Crystal, System, Method, Remark, Result
amorphous SiO₂ surface with 4.1 OH nm⁻², "etch step (*O)3Si(OH) + HF(g) + HF(g) → (*O)3SiF + HF(g) + H2O(g) (HF replacing OH, with a second HF as the proton's relay), initial first coordination shell of one Si: four O neighbors at 1.59, 1.61, 1.64, 1.65 Å, in-plane cell area 1.45 nm²", rev-vdW-DF2//r2SCAN+rVV10, "not checked against measurements; one patch of a glass that a learned potential made; one site of one small amorphous model; the surface is metastable, as it has a lower form", "total binding energy of the two co-adsorbed molecules before reaction (negative if bound) -1.37 eV; ΔE (separated reactants → separated products) -0.09 eV; energy of reaction at the most favorable site found, from isolated reactants to desorbed products -0.25 eV; reaction energy from the separated reactants to the adsorbed products, before desorption -0.80 eV; ΔE_des for both gaseous products 0.70 eV"
"β-Si₃N₄(0001) (Cl: 6.0 nm⁻², NH: 6.0 nm⁻²)", "etch step (*N)2(*NH)SiCl + HF(g) + H2O(g) → (*N)2SiClF + *NH2 + H2O(g) (HF breaking the Si-N back bond (to *NH), with H2O as the proton's relay), 1.50 nm² supercell", HSE06-D3(BJ)//r2SCAN+rVV10, not checked against measurements, total binding energy of the two coadsorbed reactants relative to the free molecules and surface (negative if bound) -0.67 eV
Ge(111) with a monolayer of H (one on each outermost Ge atom), "etch step (*Ge)GeH2Cl + HF(g) + H2O(g) → *GeH + GeH2ClF(g) + H2O(g) (HF breaking the last Ge-Ge back bond, with H2O as the proton's relay), 1.25 nm² supercell", RPBE//r2SCAN+rVV10, not checked against measurements, total binding energy of the two coadsorbed reactants relative to the free molecules and surface (negative if bound) -0.38 eV; ΔE_rxn with reactants and products at infinite separation -0.20 eV; reaction energy from separated reactants to adsorbed products -0.06 eV; product desorption energy (total for both gas molecules) -0.14 eV